DFT results

RbNa2PSe4 in P-421c by r2SCAN+rVV10 → in-plane (ab) electron effective mass 0.74 m0, electron effective mass along c 0.53 m0
C5H11NO in Fdd2 by r2SCAN+rVV10 → electron effective mass along c 2.6 m0, electron effective mass along the a axis 4.5 m0, electron effective mass along b 4.8 m0
AgMnS2 in P-1 by r²SCAN → me* at 21° from [1−1−1] 0.24 m0, me* at 27° from [111] 0.45 m0, me* at 19° from [01−1] 3.5 m0
CdPdF6 in R-3 by r²SCAN → in-plane (ab) electron effective mass 5.0 m0, electron effective mass along c 2.5 m0
CaY2Ge4O12 in Cmme by r²SCAN → electron effective mass along the a axis 0.44 m0, electron effective mass along c 0.45 m0, electron effective mass along b 0.47 m0
C11H8IN3O in P-1 by r2SCAN+rVV10 → electron effective mass me* at 19° from the (001) normal 3.4 m0, effective mass of conduction electrons along a direction inclined 21° to the reciprocal lattice vector a* 12 m0, me* at 3° from b 33 m0
Cu3(PO4)2 in R3 by r²SCAN → in-plane (ab) electron effective mass 41 m0, electron effective mass along c 18 m0
VOF2 in P1 by r2SCAN+U → me* at 28° from [1−1−1] 3.7 m0, me* at 25° from [11−1] 8.4 m0, effective mass of conduction electrons along a direction inclined 29° to the reciprocal lattice vector a* 37 m0
Ag2OsBr6 in R-3 by r2SCAN+rVV10 → in-plane (ab) electron effective mass 4.6 m0, electron effective mass along c 4.2 m0
Ag2TeS3 in Cmc21 by r2SCAN+rVV10 → electron effective mass along the a axis 0.99 m0, electron effective mass along c 1.2 m0, electron effective mass along b 1.5 m0
K2Ga2Sb2O7 in P-3m1 by r²SCAN → in-plane (ab) electron effective mass 0.70 m0, electron effective mass along c 1.2 m0
BaBiO2I in Cmcm by r²SCAN → electron effective mass along c 0.41 m0, electron effective mass along the a axis 0.54 m0, electron effective mass along b 2.5 m0
C3H11AlOSi in C2/c by r2SCAN+rVV10 → electron m* at 10° relative to the c axis 0.61 m0, effective mass of conduction electrons along a direction inclined 10° to the reciprocal lattice vector a* 0.99 m0, electron effective mass along b 2.4 m0
C16H13N3O4S2 in P-1 by r2SCAN+rVV10 → me* at 7° from [011] 20 m0, me* at 24° from b 27 m0
Sm6TcO12 in R-3 by r²SCAN → in-plane (ab) electron effective mass 7.5 m0, electron effective mass along c 4.8 m0
V2O3F3 in P1 by r2SCAN+U → electron effective mass along the a axis 1.4 m0